Calculated properties

When Cs2SnTe4 (Pnma) is calculated with r2SCAN+rVV10, the G-modulus is 10 GPa and the modulus of elasticity in tension is 25 GPa.